Simulation summary

1. Zn₄MoTi in P4/mmm, #123: DFT-r2SCAN electronic DOS in a window of about ±0.2 eV centered on the Fermi energy 0.392 states/eV per atom, ħω_p (directional average) 4.421 eV, Drude ħω_p (ab-plane component) 5.066 eV, Drude plasma frequency for light polarized along c 2.701 eV, orientation-averaged ρλ product 15.74 10⁻¹⁶ Ω m², bulk resistivity × MFP, basal plane 12.09 10⁻¹⁶ Ω m²
2. CdZnAg₂Au₄ in I4/mmm, #139: BLYP electronic DOS in a window of about ±0.2 eV centered on the Fermi energy 0.284 states/eV per atom
3. PbMnAg₂Te₄ in I-42m, #121: DFT-HSE06 electronic DOS in a window of about ±0.2 eV centered on the Fermi energy 0.060 states/eV per atom, near-EF spin polarization 21.89 %, largest atomic spin magnetic moment 4.633 μ_B
4. Cu₅Au₃ in Cmmm, #65, -1.2% biaxial strain parallel to (001): DFT-PBEsol electronic DOS in a window of about ±0.2 eV centered on the Fermi energy 0.308 states/eV per atom, energy relative to the unstrained structure 1.887 meV per atom, mean biaxial stress (tension positive) -1.843 GPa
5. RhLaSi in P4/nmm, #129: optPBE-vdW electronic DOS in a window of about ±0.2 eV centered on the Fermi energy 0.956 states/eV per atom
6. MnNaSe₂ in I-4m2, #119: DFT-PBEsol electronic DOS in a window of about ±0.2 eV centered on the Fermi energy 0.345 states/eV per atom, average electron speed at the Fermi level 3.859 10⁵ m/s, near-EF spin polarization 98.89 %, largest atomic spin magnetic moment 3.640 μ_B
7. AuPt₅ in P4/mmm, #123, -1.2% biaxial strain parallel to (001): DFT-HSE06 electronic DOS in a window of about ±0.2 eV centered on the Fermi energy 1.032 states/eV per atom, mean biaxial stress (tension positive) -1.944 GPa
8. Ga₃Co₂Ti₃ in P-62m, #189: DFT-HSE06 electronic DOS in a window of about ±0.2 eV centered on the Fermi energy 0.190 states/eV per atom, modulus of rigidity (Hill average) 94.42 GPa, Young's modulus E in the Hill approximation 236.0 GPa, second-order elastic constant C11 273.8 GPa, second-order elastic constant C12 117.4 GPa, second-order elastic constant C13 87.18 GPa
9. PbCo₂Fe in Fm-3m, #225, constrained to the FeCo₂Ge lattice: PBEsol+SOC electronic DOS in a window of about ±0.2 eV centered on the Fermi energy 1.498 states/eV per atom, largest atomic spin magnetic moment 2.627 μ_B, largest absolute orbital contribution to an atom's magnetic moment 0.077 μ_B
10. AlGaZn₃ in P6₃mc, #186: DFT-HSE06 (remark: doubtful: the k-mesh, or the interpolation on it, may be too coarse) electronic DOS in a window of about ±0.2 eV centered on the Fermi energy 0.255 states/eV per atom
11. RhRu in P-6m2, #187: DFT-PBEsol electronic DOS in a window of about ±0.2 eV centered on the Fermi energy 1.073 states/eV per atom, average electron speed at the Fermi level 4.659 10⁵ m/s, ħω_p (directional average) 7.643 eV, Drude ħω_p (ab-plane component) 7.881 eV, Drude plasma frequency for light polarized along c 7.143 eV, orientation-averaged ρλ product 4.835 10⁻¹⁶ Ω m²
12. GaNiPtSc in P-6m2, #187: r2SCAN+SOC electronic DOS in a window of about ±0.2 eV centered on the Fermi energy 0.623 states/eV per atom
13. Cu₃SbS₄ in P-43m, #215, [111] axis strained uniaxially by -2.4%: DFT (LDA) electronic DOS in a window of about ±0.2 eV centered on the Fermi energy 0.276 states/eV per atom
14. CsCl-type RuV, -1.5% biaxial strain parallel to (110): r2SCAN+rVV10 electronic DOS in a window of about ±0.2 eV centered on the Fermi energy 1.478 states/eV per atom, average electron speed at the Fermi level 3.224 10⁵ m/s, energy relative to the unstrained structure 7.685 meV per atom, mean biaxial stress (tension positive) -6.128 GPa
15. ordered Ga₂Se₀.₅Te₂.₅ in R-3m, #166, constrained to the Sb₄SeTe₅ lattice: rVV10 electronic DOS in a window of about ±0.2 eV centered on the Fermi energy 0.688 states/eV per atom
16. AlCo₂Si₂ in P-3m1, #164, +1.5% biaxial strain parallel to (10-10): DFT-HSE06 electronic DOS in a window of about ±0.2 eV centered on the Fermi energy 0.220 states/eV per atom, energy relative to the unstrained structure 7.320 meV per atom, mean biaxial stress (tension positive) 6.390 GPa
17. Sc₃CPb in Pm-3m, #221, constrained to the Sc₃BPb lattice: DFT-PBEsol electronic DOS in a window of about ±0.2 eV centered on the Fermi energy 0.557 states/eV per atom
18. Ga₂IrSc in Cmcm, #63: HISS electronic DOS in a window of about ±0.2 eV centered on the Fermi energy 0.430 states/eV per atom
19. GaMn₂Ti in Fm-3m, #225, -1.2% biaxial strain parallel to (001): DFT-r2SCAN (remark: doubtful) electronic DOS in a window of about ±0.2 eV centered on the Fermi energy 0.722 states/eV per atom, average electron speed at the Fermi level 4.067 10⁵ m/s, near-EF spin polarization -25.33 %, largest atomic spin magnetic moment 3.215 μ_B, energy relative to the unstrained structure 1.638 meV per atom, mean biaxial stress (tension positive) -1.411 GPa
20. Sn₃InAu₄ in Pmm2, #25, constrained to the Au₄AgSn₃ lattice: optPBE-vdW electronic DOS in a window of about ±0.2 eV centered on the Fermi energy 0.353 states/eV per atom
21. Pt₂ScYMg in I-4m2, #119: AM05 electronic DOS in a window of about ±0.2 eV centered on the Fermi energy 0.712 states/eV per atom
22. Al₅MoNbTi in P4/mmm, #123: DFT-HSE06 electronic DOS in a window of about ±0.2 eV centered on the Fermi energy 0.363 states/eV per atom
23. Ga₃ZnTi₃Ge₂ in P-62m, #189: DFT (LDA) electronic DOS in a window of about ±0.2 eV centered on the Fermi energy 0.601 states/eV per atom
24. rutile MoO₂: LDA+U electronic DOS in a window of about ±0.2 eV centered on the Fermi energy 0.053 states/eV per atom, near-EF spin polarization 100 %, largest atomic spin magnetic moment 1.991 μ_B